Calculations on a complex of B on a lattice site and the Cr interstitial in diamond cubic Si (in its lowest form at each charge) with HSE yield a hydrostatic strain-induced shift in formation energy for charge state q = +1 at ΔV/V = -1.5%, with E_F at the valence band maximum of -77 meV, a hydrostatic strain-induced shift in formation energy for charge state q = +1 at ΔV/V = +1.5%, with E_F at the valence band maximum of 73 meV, a change in defect formation energy at -2% biaxial strain in the (001) plane, most favorable orientation, charge state +1, Fermi level at the VBM of -113 meV, a change in defect formation energy at -1% strain under uniaxial stress along [110] for charge state +1, most favorable orientation, Fermi level at the VBM of 16 meV and a change in defect formation energy at +1% strain under uniaxial stress along [110] for charge state +1, most favorable orientation, Fermi level at the VBM of 40 meV.